Sc2N in P-3m1 was studied in DFT-r2SCAN, where its largest atomic moment equals 0.19 μB, its magnetisation equals 0.00 T, its size of the spin polarisation at Fermi level equals 0.00 % and its lead of parallel spins over the best other order equals -32 meV per magnetic atom.

Within r2SCAN+U, La16ZnNi7Ir8O48 in P-1 (remark: the magnetic order is undecided) is found to have a largest atomic moment of 1.67 μB, a magnetisation of 0.07 T and a lead of parallel spins over the best other order of -8 meV per magnetic atom.

AuSi7O16 in C2 was studied in DFT-r2SCAN (remark: the magnetic order is undecided), where its largest atomic moment equals 0.23 μB, its magnetisation equals 0.03 T and its lead of parallel spins over the best other order equals 0.0 meV per magnetic atom.

MoSi2O6 in C2/c was studied in r2SCAN+U, where its largest atomic moment equals 1.09 μB, its magnetisation equals 0.21 T and its lead of parallel spins over the best other order equals 1 meV per magnetic atom.

Zr15TaO32 in P1 was studied in DFT-r2SCAN, where its largest atomic moment equals 0.29 μB, its magnetisation equals 0.00 T and its lead of parallel spins over the best other order equals -2 meV per magnetic atom.

Within DFT-HSE06, CdMnSnO4 in P4_122 is found to have a largest atomic moment of 4.22 μB, a magnetisation of 0.00 T and a lead of parallel spins over the best other order of -16 meV per magnetic atom.

Ca2AlTiO5 in Ima2 was studied in DFT-r2SCAN (remark: the magnetic order is undecided), where its largest atomic moment equals 0.64 μB, its magnetisation equals 0.11 T, its size of the spin polarisation at Fermi level equals 95 % and its lead of parallel spins over the best other order equals 0.0 meV per magnetic atom.

Within DFT-r2SCAN, Ca16FeSi7O32 in P1 (remark: the magnetic order is undecided) is found to have a largest atomic moment of 2.76 μB, a magnetisation of 0.07 T and a lead of parallel spins over the best other order of 0.0 meV per magnetic atom.